DFT results

[PET-OMat, by classical dynamics at 300 K] Ni5Al6O14 (space group C2/m), temperature: 1600: linear CTE at 300 K (MD, universal potential) = 11.0 10⁻⁶/K